At the Ziman's formula (on r2SCAN's electron-phonon coupling, with PBEsol's spin-orbit correction) level, L10 HgPt shows a r2SCAN phonon-limited temperature coefficient of resistivity α at 300 K with any correction for spin-orbit coupling of 0.340 % per K.
According to DFT (r2SCAN), InPtK3 in P-3m1 has a density of 3.01 g/cm³, a cohesive energy (E_coh) of 2.33 eV atom⁻¹ and an electronic density of states at the Fermi level N(E_F) of 0.51 per eV per atom.
According to r2SCAN+rVV10, ZnMg4Se5 in R3m has a max. principal κ_L (300 K, BTE, r2SCAN) of 15.03 W/m·K.
At the the Bethe-Salpeter equation (on r2SCAN's bands) level, SnTi2HfO7 in Cm (gap: G0W0) shows a BSE binding energy of the lowest singlet exciton of 0.469 eV, an energy difference ΔE between the lowest bright exciton and the lowest singlet state of 221 meV, an energy spacing from the lowest singlet exciton (S_1) to the first nondark one of 221 meV, a total oscillator strength of the lowest bright exciton of 0.19 per nm³, a lowest bright exciton oscillator strength for optimally polarised light of 0.6 per nm³ and a singlet–triplet energy gap ΔE_ST of 10.6 meV.
At the Meep, on r2SCAN with the gap of HSE06 level, Sn2Ta2O7 in P21 shows a WGP extinction ratio at 193 nm of 35.2 dB and an optical transmission through the wire-grid polarizer (WGP) at 193 nm of 20 %.
At the DFT (r2SCAN) level, Nb3ScN4 in Pm-3m shows an enthalpy of formation of -1.41 eV atom⁻¹.
According to r2SCAN+rVV10, AlBe4Ir in F-43m has a bulk modulus B of 194 GPa.
At the DFT (PBEsol) level, V2TiB6 in Cmmm shows a density of 5.02 g/cm³, a formation energy with respect to competing phases of 9 meV per atom and an electronic density of states at the Fermi level N(E_F) of 0.37 per eV per atom.